Computed values

r2SCAN+D3(BJ) gives TaSn2Pt2Se10 in P-3m1, #164 (under uniaxial strain of +1.6% in the [1-100] direction) a N(E) within ~0.4 eV of E_F of 0.204 states/eV per atom, an energy relative to the unstrained structure of 2.184 meV/atom and a σ (uniaxial, tension positive) of 1.820 GPa. rev-vdW-DF2 predicts that PbSiP2 in P3m1, #156 (under biaxial strain of -4.5% in the (0001) plane) has a volume per atom of 24.0 A^3/atom.